crystal, case, theory, remark, result
amorphous indium gallium zinc oxide with an atomic ratio of In:Ga:Zn = 3:1:2, "O atom (neighbours Ga at 1.90 Å (which has 4 O), Zn at 1.96 Å (3 O), Zn at 2.08 Å (4 O), In at 2.26 Å (5 O); 2.98 Å from the defect) at an O vacancy (charge +2; the missing O was bonded to 1 In and 2 Zn; nearest metals Zn at 2.2 Å, In at 2.6 Å, Zn at 2.9 Å, Zn at 3.2 Å and In at 3.2 Å), 1 eV broadening, energy scale calibrated to ZnO's measured peak", LAK with a full core hole on r2SCAN geometries, such values missed their lab check; a learned potential made the glass, onset of the O K-edge absorption (where the cross-section reaches 0.25 Mb) 532.43 eV; centroid of the O K-edge absorption (over 528 to 548 eV) 538.20 eV; peak energy of the O K-edge absorption (1st of 2 peaks) 533.8 eV; peak energy of the O K-edge absorption (2nd of 2 peaks) 536.9 eV
amorphous indium gallium zinc oxide with an atomic ratio of In:Ga:Zn = 1:3:2, "O atom (neighbours Ga at 1.87 Å (which has 4 O), In at 2.08 Å (5 O), In at 2.48 Å (6 O)), defect-free, quenched sample 1, 1 eV broadening, energy scale calibrated to ZnO's measured peak", r2SCAN with a full core hole, such values missed their lab check; a learned potential made the glass, onset of the O K-edge absorption (where the cross-section reaches 0.25 Mb) 531.23 eV; centroid of the O K-edge absorption (over 528 to 548 eV) 538.25 eV; peak energy of the O K-edge absorption (1st of 2 peaks) 533.3 eV; peak energy of the O K-edge absorption (2nd of 2 peaks) 540.0 eV
"InGaZnO4 (amorphous, low density, 5.24 g/cm³)", "O atom (neighbours Ga at 1.81 Å (which has 4 O), Zn at 1.86 Å (4 O), In at 2.07 Å (6 O)), defect-free, quenched sample 1, 1 eV broadening, energy scale calibrated to ZnO's measured peak", r2SCAN with half a core hole, such values missed their lab check; a learned potential made the glass, onset of the O K-edge absorption (where the cross-section reaches 0.25 Mb) 532.48 eV; centroid of the O K-edge absorption (over 528 to 548 eV) 539.00 eV; peak energy of the O K-edge absorption (1st of 2 peaks) 535.8 eV; peak energy of the O K-edge absorption (2nd of 2 peaks) 539.5 eV
amorphous In-Ga-Zn oxide (In:Ga:Zn = 1:3:6), "random O atom, defect-free", r2SCAN with a full core hole, such values missed their lab check; a learned potential made the glass, "onset of the O K-edge absorption (where the cross-section reaches 0.25 Mb, with 1 eV broadening, calibrated to ZnO's measured peak, mean over the 5 sites where it's bonded to 1 Ga and 3 Zn) 532.56 eV; onset of the O K-edge absorption (where the cross-section reaches 0.25 Mb, with 1 eV broadening, calibrated to ZnO's measured peak, mean over the 6 sites where it's bonded to 1 In, 1 Ga and 2 Zn) 532.13 eV; onset of the O K-edge absorption (where the cross-section reaches 0.25 Mb, with 1 eV broadening, calibrated to ZnO's measured peak, mean over the 3 sites where it's bonded to 1 In and 3 Zn) 532.01 eV; centroid of the O K-edge absorption (over 528 to 548 eV, with 1 eV broadening, calibrated to ZnO's measured peak, mean over 32 sites) 538.60 eV; centroid of the O K-edge absorption (over 528 to 548 eV, with 1 eV broadening, calibrated to ZnO's measured peak, lowest of 32 sites) 538.15 eV; centroid of the O K-edge absorption (over 528 to 548 eV, with 1 eV broadening, calibrated to ZnO's measured peak, highest of 32 sites) 538.87 eV"
amorphous indium gallium zinc oxide with an atomic ratio of In:Ga:Zn = 3:1:1, "O atom (neighbours Ga at 1.95 Å (which has 5 O), In at 2.12 Å (6 O), In at 2.18 Å (6 O), In at 2.18 Å (6 O)), defect-free, quenched sample 3, 1 eV broadening, energy scale calibrated to ZnO's measured peak", r2SCAN with half a core hole, such values missed their lab check; a learned potential made the glass, onset of the O K-edge absorption (where the cross-section reaches 0.25 Mb) 532.26 eV; centroid of the O K-edge absorption (over 528 to 548 eV) 538.99 eV; peak energy of the O K-edge absorption (1st of 2 peaks) 534.2 eV; peak energy of the O K-edge absorption (2nd of 2 peaks) 539.7 eV
amorphous In-Ga-Zn oxide (In:Ga:Zn = 1:1:4), "O atom (neighbours Ga at 1.83 Å (which has 4 O), Ga at 1.94 Å (5 O), Zn at 1.96 Å (4 O)), defect-free, quenched sample 2, 1 eV broadening, energy scale calibrated to ZnO's measured peak", LAK with a full core hole on r2SCAN geometries, such values missed their lab check; a learned potential made the glass, onset of the O K-edge absorption (where the cross-section reaches 0.25 Mb) 532.43 eV; centroid of the O K-edge absorption (over 528 to 548 eV) 538.89 eV; peak energy of the O K-edge absorption (1st of 2 peaks) 534.4 eV; peak energy of the O K-edge absorption (2nd of 2 peaks) 537.6 eV
amorphous In-Ga-Zn oxide (In:Ga:Zn = 1:1:2), "O atom (neighbours Zn at 1.88 Å (which has 3 O), Zn at 2.09 Å (4 O), In at 2.13 Å (5 O), In at 2.26 Å (6 O); 2.23 Å from the defect) at an O vacancy (charge +2; the missing O was bonded to 1 Ga and 2 Zn; nearest metals Zn at 1.9 Å, Zn at 2.1 Å, Ga at 2.6 Å, Ga at 3.1 Å and Zn at 3.2 Å), 1 eV broadening, energy scale calibrated to ZnO's measured peak", r2SCAN with half a core hole, such values missed their lab check; a learned potential made the glass, onset of the O K-edge absorption (where the cross-section reaches 0.25 Mb) 531.40 eV; centroid of the O K-edge absorption (over 528 to 548 eV) 538.66 eV; peak energy of the O K-edge absorption (1st of 2 peaks) 532.8 eV; peak energy of the O K-edge absorption (2nd of 2 peaks) 541.8 eV
amorphous indium gallium zinc oxide with an atomic ratio of In:Ga:Zn = 1:2:1, "O atom (neighbours Ga at 1.93 Å (which has 4 O), Ga at 2.09 Å (6 O), In at 2.14 Å (6 O), In at 2.33 Å (6 O)), defect-free, quenched sample 3, 1 eV broadening, energy scale calibrated to ZnO's measured peak", r2SCAN with half a core hole, such values missed their lab check; a learned potential made the glass, onset of the O K-edge absorption (where the cross-section reaches 0.25 Mb) 532.06 eV; centroid of the O K-edge absorption (over 528 to 548 eV) 538.77 eV; peak energy of the O K-edge absorption (1st of 2 peaks) 534.6 eV; peak energy of the O K-edge absorption (2nd of 2 peaks) 539.7 eV
amorphous indium gallium zinc oxide with an atomic ratio of In:Ga:Zn = 5:1:3, "O atom (neighbours Zn at 1.92 Å (which has 4 O), Ga at 1.94 Å (5 O), In at 2.19 Å (5 O), In at 2.35 Å (6 O); 3.21 Å from the defect) at an O vacancy (charge +2; the missing O was bonded to 1 Ga and 2 Zn; nearest metals Zn at 2.4 Å, Ga at 2.5 Å, Zn at 2.7 Å, Zn at 3.0 Å and Zn at 3.4 Å), 1 eV broadening, energy scale calibrated to ZnO's measured peak", r2SCAN with half a core hole, such values missed their lab check; a learned potential made the glass; includes a lasting rearrangement of the glass, onset of the O K-edge absorption (where the cross-section reaches 0.25 Mb) 531.79 eV; centroid of the O K-edge absorption (over 528 to 548 eV) 538.78 eV; peak energy of the O K-edge absorption (1st of 4 peaks) 534.1 eV; peak energy of the O K-edge absorption (2nd of 4 peaks) 536.1 eV; peak energy of the O K-edge absorption (3rd of 4 peaks) 537.6 eV; peak energy of the O K-edge absorption (4th of 4 peaks) 540.0 eV
amorphous indium gallium zinc oxide with an atomic ratio of In:Ga:Zn = 4:2:3, "O atom (neighbours Zn at 2.04 Å (which has 4 O), In at 2.16 Å (5 O), In at 2.25 Å (5 O), In at 2.27 Å (6 O); 2.88 Å from the defect) at an O vacancy (charge 0; the missing O was bonded to 2 In and 2 Ga; nearest metals Ga at 1.5 Å, Ga at 1.9 Å, In at 2.4 Å, In at 2.5 Å and Zn at 3.5 Å), 1 eV broadening, energy scale calibrated to ZnO's measured peak", LAK with a full core hole on r2SCAN geometries, such values missed their lab check; a learned potential made the glass; it may ionize in a larger cell, onset of the O K-edge absorption (where the cross-section reaches 0.25 Mb) 531.50 eV; centroid of the O K-edge absorption (over 528 to 548 eV) 537.99 eV; peak energy of the O K-edge absorption (1st of 2 peaks) 533.0 eV; peak energy of the O K-edge absorption (2nd of 2 peaks) 536.7 eV
amorphous Ga2O3, "O atom (of a hydroxyl; neighbours Ga at 1.84 Å (which has 4 O), Ga at 1.87 Å (5 O); H at 1.006 Å; 1.01 Å from the defect) at interstitial H (charge +1; as a hydroxyl; nearest metals Ga at 2.3 Å, Ga at 2.4 Å, Ga at 2.4 Å, Ga at 2.8 Å and Ga at 3.0 Å), 1 eV broadening, energy scale calibrated to ZnO's measured peak", LAK with a full core hole on r2SCAN geometries, such values missed their lab check; a learned potential made the glass, onset of the O K-edge absorption (where the cross-section reaches 0.25 Mb) 534.38 eV; centroid of the O K-edge absorption (over 528 to 548 eV) 540.07 eV; peak energy of the O K-edge absorption (1st of 2 peaks) 537.3 eV; peak energy of the O K-edge absorption (2nd of 2 peaks) 540.3 eV
amorphous indium-zinc oxide (1:1 In:Zn), "O atom (neighbours Zn at 2.04 Å (which has 4 O), In at 2.15 Å (6 O), In at 2.18 Å (6 O), In at 2.41 Å (6 O)), defect-free, quenched sample 4, 1 eV broadening, energy scale calibrated to ZnO's measured peak", LAK with a full core hole on r2SCAN geometries, such values missed their lab check; a learned potential made the glass, onset of the O K-edge absorption (where the cross-section reaches 0.25 Mb) 531.67 eV; centroid of the O K-edge absorption (over 528 to 548 eV) 537.85 eV; peak energy of the O K-edge absorption (1st of 2 peaks) 534.3 eV; peak energy of the O K-edge absorption (2nd of 2 peaks) 538.8 eV
amorphous indium-gallium oxide (3:1 In:Ga), "O atom (neighbours Ga at 1.86 Å (which has 5 O), In at 2.07 Å (5 O), In at 2.17 Å (6 O)), defect-free, quenched sample 4, 1 eV broadening, energy scale calibrated to ZnO's measured peak", r2SCAN with half a core hole, such values missed their lab check; a learned potential made the glass, onset of the O K-edge absorption (where the cross-section reaches 0.25 Mb) 531.51 eV; centroid of the O K-edge absorption (over 528 to 548 eV) 538.98 eV; peak energy of the O K-edge absorption (1st of 3 peaks) 535.5 eV; peak energy of the O K-edge absorption (2nd of 3 peaks) 538.0 eV; peak energy of the O K-edge absorption (3rd of 3 peaks) 541.5 eV
amorphous indium-zinc oxide (1:3 In:Zn), "O atom (neighbours Zn at 1.94 Å (which has 4 O), Zn at 1.96 Å (3 O), Zn at 2.16 Å (5 O), In at 2.27 Å (6 O); 2.52 Å from the defect) at an O vacancy (charge +2; the missing O was bonded to 1 In and 3 Zn; nearest metals Zn at 2.1 Å, In at 2.2 Å, Zn at 2.3 Å, Zn at 2.4 Å and In at 3.4 Å), 1 eV broadening, energy scale calibrated to ZnO's measured peak", r2SCAN with half a core hole, such values missed their lab check; a learned potential made the glass; includes a lasting rearrangement of the glass, onset of the O K-edge absorption (where the cross-section reaches 0.25 Mb) 531.38 eV; centroid of the O K-edge absorption (over 528 to 548 eV) 538.51 eV; peak energy of the O K-edge absorption (1st of 5 peaks) 533.7 eV; peak energy of the O K-edge absorption (2nd of 5 peaks) 536.8 eV; peak energy of the O K-edge absorption (3rd of 5 peaks) 538.6 eV; peak energy of the O K-edge absorption (4th of 5 peaks) 545.3 eV
amorphous In-Ga-Zn oxide (In:Ga:Zn = 5:1:6), "O atom (neighbours In at 2.09 Å (which has 4 O), In at 2.15 Å (5 O), In at 2.21 Å (5 O), In at 2.44 Å (6 O); 1.77 Å from the defect) at an O vacancy (charge +2; the missing O was bonded to 4 In; nearest metals In at 1.7 Å, In at 2.1 Å, In at 2.3 Å, In at 2.5 Å and Zn at 3.2 Å), 1 eV broadening, energy scale calibrated to ZnO's measured peak", LAK with a full core hole on r2SCAN geometries, such values missed their lab check; a learned potential made the glass; includes a lasting rearrangement of the glass, onset of the O K-edge absorption (where the cross-section reaches 0.25 Mb) 531.17 eV; centroid of the O K-edge absorption (over 528 to 548 eV) 538.24 eV; peak energy of the O K-edge absorption (1st of 4 peaks) 532.7 eV; peak energy of the O K-edge absorption (2nd of 4 peaks) 537.5 eV; peak energy of the O K-edge absorption (3rd of 4 peaks) 539.9 eV; peak energy of the O K-edge absorption (4th of 4 peaks) 544.1 eV
amorphous indium gallium zinc oxide with an atomic ratio of In:Ga:Zn = 2:1:1, O atom (of those within 4 Å) whose 1s level changes most at an O vacancy (charge 0), r2SCAN with a full core hole, such values missed their lab check; a learned potential made the glass; some sites may ionize in a larger cell; some sites include a lasting rearrangement of the glass, "onset of the O K-edge absorption (where the cross-section reaches 0.25 Mb, with 1 eV broadening, calibrated to ZnO's measured peak, mean over 16 sites) 531.40 eV; onset of the O K-edge absorption (where the cross-section reaches 0.25 Mb, with 1 eV broadening, calibrated to ZnO's measured peak, lowest of 16 sites) 530.51 eV; onset of the O K-edge absorption (where the cross-section reaches 0.25 Mb, with 1 eV broadening, calibrated to ZnO's measured peak, highest of 16 sites) 532.10 eV; scatter (1σ) of the onset of the O K-edge absorption (over 16 sites) 0.39 eV; onset of the O K-edge absorption (where the cross-section reaches 0.25 Mb, with 1 eV broadening, calibrated to ZnO's measured peak, mean over the 3 sites where it's bonded to 2 In and 1 Ga) 531.64 eV; onset of the O K-edge absorption (where the cross-section reaches 0.25 Mb, with 1 eV broadening, calibrated to ZnO's measured peak, mean over the 4 sites where it's bonded to 2 In and 1 Zn) 530.98 eV"